Q: What does HSE06 hybrid DFT give for the point defect Ti_i in GeSi3 [P-4m2] (an ordered alloy)?
A: The distance from the Ti atom to its nearest neighbour, Si (charge +2) is 2.50 Å.